cubic perovskite RbPbF3 (space group Pm-3m, #221) by r2SCAN -> mean Rb Bader volume 30.8 Å3, mean Pb Bader volume 21.1 Å3, mean F Bader volume 19.3 Å3
W2P3 (space group C2/m) by r2SCAN -> wavelength at the reflectance minimum 470 nm, reflectance at the local minimum of the reflection spectrum 40 %
In2GaBi (space group P21/m, #11) by r2SCAN+rVV10 -> reflectivity for light of wavelength 450 nm 79 %, reflectivity for light of wavelength 550 nm 80 %, reflectivity for light of wavelength 633 nm 81 %, reflectivity for light of wavelength 650 nm 81 %
TlMoO2(PO4) (space group Fddd, #70) by r2SCAN -> principal component of the electric field gradient at the thallium site -5.71 ×10²¹ V/m², thallium electric field gradient (EFG) asymmetry parameter 0.54, principal component of the electric field gradient at the molybdenum site -6.45 ×10²¹ V/m², molybdenum electric field gradient (EFG) asymmetry parameter 0.86, Mo quadrupolar coupling magnitude 3.43 MHz, highest-frequency Mo NQR line 0.929 MHz
Pd6Ga2P (space group P-62m) by r2SCAN -> ⟨q_Bader⟩(Pd) -0.21 e, ⟨q_Bader⟩(Ga) 0.61 e, ⟨q_Bader⟩(P) 0.02 e
Np2Cl8F (space group P-1, #2) by r2SCAN+rVV10 -> principal component of the electric field gradient at the fluorine site 7.25 ×10²¹ V/m², fluorine electric field gradient (EFG) asymmetry parameter 0.16
Sc2RhIr (space group P4/mmm, #123) by r2SCAN -> Sc 3d electron count per atom (filled states) 1.8, Sc 3d-band center vs. EF (occupied states) -2.97 eV, Rh 4d electron count per atom (filled states) 8.4, Rh 4d-band center vs. EF (occupied states) -2.97 eV, Ir 5d electron count per atom (filled states) 8.1, Ir 5d-band center vs. EF (occupied states) -3.27 eV
Chevrel-phase KMo6S8 by r2SCAN -> shortest Mo–S distance 2.39 angstrom, shortest K–S distance 2.90 angstrom
V6NiAu (space group Pm-3, #200) by r2SCAN -> reflectivity for light of wavelength 450 nm 58 %, reflectivity for light of wavelength 550 nm 67 %, reflectivity for light of wavelength 633 nm 67 %, reflectivity for light of wavelength 650 nm 67 %
SrIr2Zn5 (space group Immm, #71) by r2SCAN -> elastic modulus c11 97.5 GPa, elastic modulus c12 34.9 GPa, elastic modulus c13 14.3 GPa, elastic modulus c22 113 GPa, elastic modulus c23 28.7 GPa, elastic modulus c33 90.0 GPa
Ti3InBi5 (space group P6/mmm, #191) by r2SCAN+rVV10 -> calculated E_gap with SO coupling 0.00 eV
FeInF6 (space group P-31c) by r2SCAN+U shifted to the HSE06 gap -> refractive index perpendicular to the c axis at 589 nm 1.54, index of refraction for c-polarized light (589 nm) 1.56
CrSnTe3 (space group P21/m, #11) by r2SCAN+rVV10 -> Te 5s-band center vs. EF (occupied states) -11.06 eV, Te 5p electron count per atom (filled states) 4.3, Te 5p-band center vs. EF (occupied states) -2.56 eV
KCo2SbCl8 (space group R-3) by r2SCAN+U+rVV10 shifted to the HSE06 gap -> direct optical absorption onset E_onset at 1 μm⁻¹ 3.81 eV, calculated blueshift of the absorption onset from the bandgap 0.03 eV, direct optical absorption onset E_onset at 10 μm⁻¹ 3.81 eV, coefficient of direct absorption for 589 nm light 0.00 per μm, ideal solar conversion efficiency of a 0.5 micron thick PV cell without phonon-assisted absorption 0.2 %
BaMnSbF (space group P4/nmm, #129) by r2SCAN+rVV10 -> bulk elastic modulus 48 GPa
Rb3NaFe2Cl8 (space group C2/m, #12) by HSE06 -> calculated smallest direct gap 3.70 eV